Calculations on HgIn2TeSe3 (space group Cm) with AM05 (remark: doubtful) yield a hole eff. mass (directional harmonic avg.) of 0.180 m_e.